DFT results

When the band of the Mo-Cl stretch of Cl bonded to Mo (mixed with the motion of the slab's own bonds; one mode per cell) at the reacting site after the step Si-H* + MoCl5 → Si-MoCl4* + HCl on (2×1)-reconstructed Si(100) surface with each dimer atom capped by a single H (1.2 nm² cell) is calculated with r²SCAN+rVV10 (remark: not checked against measurements; the product may have lower forms; less sure, as it couples to atoms that were held), the infrared intensity I⊥ (per cell, field perpendicular to the surface plane) is 0.3 km/mol.
When the band of the C-C stretch of CH3 bonded to C (mixed with the rock of CH3 bonded to C; one mode per cell) at the reacting site before the step O-Ru(EtCp)* + N2H4 → O-Ru(NHNH2)* + EtCpH (earlier: Ru(EtCp)(dmpd) binds at O-H and loses dmpd as Hdmpd; dmpd = 2,4-dimethylpentadienyl) on OH-terminated α-cristobalite SiO2(101) with 4.9 single Si-OH groups per nm² (1.6 nm² cell) is calculated with r²SCAN+rVV10 (remark: not checked against measurements), the infrared intensity I⊥ (per cell, field perpendicular to the surface plane) is 0.6 km/mol.
We ran rev-vdW-DF2 on the band of the rock of CH3 bonded to N (the 2nd highest in wavenumber of 3 such; one mode per cell) at the reacting site after the step SiMe3(NMe2) → SiMe3* + NMe2* on bare β-Ga2O3(010) (1.4 nm² cell) (remark: not checked against measurements; the product may have lower forms) and found that its infrared intensity I⊥ (per cell, field perpendicular to the surface plane) is 0.1 km/mol.
We ran rev-vdW-DF2 on the band of the bend of CH bonded to two C (mixed with the C-C stretch of CH bonded to two C; the 4th highest in wavenumber of 6 such; one mode per cell) at the reacting site after the step RuCp2 → Ru(C5H5)* + C5H5* on clean Al(111) surface (1.1 nm² cell) (remark: not checked against measurements; the product may have lower forms) and found that its infrared intensity I⊥ (per cell, field perpendicular to the surface plane) is 0.1 km/mol.
When the band of the bend of NH bonded to two Si (mixed with the torsion of OH bonded to Si; the lower in wavenumber of 2 such; 2 modes per cell) at the reacting site before the step O-H* + HfCl4 → O-HfCl3* + HCl on β-Si3N4(0001) with 6.0 OH and 6.0 NH per nm² (1.5 nm² cell) is calculated with DFT-PBEsol (remark: not checked against measurements; rough, from few k-points), the IR band intensity per simulation cell (sum over both field directions parallel to the surface) is 180 km/mol.
We ran DFT-PBEsol on the band of the symmetric Mo-F stretch of F bonded to Mo (mixed with the Al-O stretch of OH bonded to two Al; bend of OH bonded to two Al; one mode per cell) at the reacting site before the step O-H* + O-MoF5* → (O)2MoF4* + HF (earlier: MoF6 binds at O-H and loses F as HF) on hydroxylated α-Al2O3(0001), with 15.3 bridging OH per nm² (1.4 nm² cell) (remark: not checked against measurements; less sure, as it couples to atoms that were held) and found that its infrared intensity I⊥ (per cell, field perpendicular to the surface plane) is 0.8 km/mol.
We ran DFT-PBEsol on the band of the bend of OH bonded to Ge (the lower in wavenumber of 2 such; one mode per cell) at the reacting site after the step O-H* + SiMe3(NMe2) → O-SiMe3* + HNMe2 on Ge(100)-(2×1) surface made up of H–Ge–Ge–OH dimers with all OH groups on one side of the row (1.3 nm² cell) (remark: not checked against measurements; the product may have lower forms) and found that its infrared intensity I⊥ (per cell, field perpendicular to the surface plane) is 43 km/mol.
When the band of the in-plane vibration of H bonded to three Ru (the lower in wavenumber of 2 such; 2 modes per cell) at the reacting site after the step H2 → H* + H* (H2 dissociates at a bond to H) on Ru(0001) covered by a quarter monolayer of hcp-hollow O in a (2×2) structure (1.0 nm² cell) is calculated with rev-vdW-DF2 (remark: not checked against measurements; the product may have lower forms), the infrared intensity I⊥ (per cell, field perpendicular to the surface plane) is 0.5 km/mol.